First-principles data

We ran HSE06 on the K2AuAgO4(010) surface (Amm2) (6.4 Å film) and found that its electron affinity χ is 3.35 eV.